DFT results

InAgOCl2 (Pmmn, orthorhombic) was studied in DFT-r2SCAN, where its volume equals 20.9 Å3/atom.
Li3AlP2 (Ibam) was studied in DFT-r2SCAN, where its E_form equals -0.86 eV atom⁻¹.
AgSnBr3 (silver tin bromide) (R3c, rhombohedral) was studied in r2SCAN+rVV10, where its mass density equals 4.98 g cm⁻³, its ΔE vs. competing phases equals 39 meV atom⁻¹ and its cohesive energy of the solid equals 2.85 eV atom⁻¹.
MgV2H7 (magnesium vanadium hydride) (I4mm, tetragonal) was studied in DFT-r2SCAN, where its net magnetic moment μ equals 0.00 μ_B/atom.